Q: What does r2SCAN give for a (100) slab of ZrMnPt₂ [I4̄m2] (5.9 Å thick)?
A: The net spin moment is 0.98 μB/atom.

Q: What does r²SCAN+D3(BJ) give for Rh substituting for Zn in zinc-blende ZnSe [F-43m] (1 in 16)?
A: The total spin moment per cell is 3 μ_B and the highest spin magnetic moment among all atomic sites is 1.720 μ_B.